Calculated properties

We ran a mean-field microkinetic model on optB88-vdW//rev-vdW-DF2 (worse than guessing on published processes) on thermal atomic layer deposition of TiSi₂ from Ti(CH₃)Cl₃ followed by Si₂Cl₆ and then H₂ on the Si/Ti-terminated (131) surface of C54-TiSi₂ (indexed with a < b < c) (doses: 10 Pa for 2 s then 100 Pa for 10 s then 100 Pa for 10 s, with 5 s purges) (remark: this model missed its lab check; depends on steps whose barriers are unknown; growth from the precursor alone may be false; the model has no sink for the precursor's carbon, so any that stays limits growth; saturation is unsure, as dense layers rebuild the surface; no growth of TiSi2, with solid C favoured; that may be false, as this functional puts deposition too far uphill) and found that its net GPC (Si, 200 °C) is -0.011 atoms/nm² and its net GPC (Ti, 200 °C) is 0.00 atoms/nm².